First-principles data

[r2SCAN meta-GGA] Sr2PtAg3 (space group Cm): bulk elastic modulus = 58 GPa
[r2SCAN meta-GGA] monoclinic AgSCN: bulk elastic modulus = 23 GPa